DFT results

According to DFT (r2SCAN), CoMgS<sub>2</sub> (space group I-42d) has a rigidity modulus of 25 GPa and a tensile modulus of 67 GPa.
According to DFT (r2SCAN), YZn (space group Cmcm) has a rigidity modulus of 31 GPa and a tensile modulus of 80 GPa.
At the DFT (r2SCAN) level, InAc<sub>2</sub>O<sub>2</sub> (space group I4/mmm) shows a rigidity modulus of 29 GPa and a tensile modulus of 73 GPa.
At the r²SCAN+rVV10 level, VK<sub>3</sub>Se<sub>4</sub> (space group Pnma) shows a rigidity modulus of 9 GPa and a tensile modulus of 24 GPa.
At the DFT (r2SCAN) level, Sn<sub>2</sub>In<sub>2</sub>O<sub>7</sub> (space group Fd-3m) shows a rigidity modulus of 81 GPa and a tensile modulus of 212 GPa.
At the DFT (r2SCAN) level, Ti<sub>8</sub>Rb<sub>3</sub>O<sub>8</sub>N<sub>4</sub> (space group P-3m1) shows a rigidity modulus of 40 GPa and a tensile modulus of 109 GPa.
At the DFT (r2SCAN) level, Sr7In (space group Cmcm) shows a rigidity modulus of 8 GPa and a tensile modulus of 21 GPa.
At the r²SCAN+rVV10 level, ordered GeTe<sub>0.5</sub>Se<sub>1.5</sub> (space group C2) shows a rigidity modulus of 13 GPa and a tensile modulus of 32 GPa.
According to r²SCAN+rVV10, ZnI<sub>2</sub> (space group I4<sub>1</sub>/acd) has a rigidity modulus of 8 GPa and a tensile modulus of 20 GPa.
According to r²SCAN+U+rVV10, Mn<sub>2</sub>O<sub>7</sub>Se (space group P-3) has a rigidity modulus of 31 GPa and a tensile modulus of 75 GPa.
According to DFT (r2SCAN), VBi<sub>6</sub>O<sub>12</sub> (space group R-3) has a rigidity modulus of 25 GPa and a tensile modulus of 69 GPa.
According to DFT (r2SCAN), Ir<sub>6</sub>Sr<sub>4</sub>O<sub>19</sub> (space group I23) has a rigidity modulus of 37 GPa and a tensile modulus of 100 GPa.
According to DFT (r2SCAN), Co5Pt2 (space group C2/m) has a rigidity modulus of 82 GPa and a tensile modulus of 219 GPa.
At the DFT (r2SCAN) level, AlGa<sub>2</sub>Sc (space group P-3m1) shows a rigidity modulus of 59 GPa and a tensile modulus of 145 GPa.
According to r²SCAN+rVV10, ordered Cs<sub>0.5</sub>Li<sub>0.5</sub>AlTeS (space group C2/m) has a rigidity modulus of 7 GPa and a tensile modulus of 18 GPa.
At the r²SCAN+rVV10 level, Tl<sub>3</sub>RbCl<sub>2</sub>F<sub>2</sub> (space group R-3m) shows a rigidity modulus of 9 GPa and a tensile modulus of 25 GPa.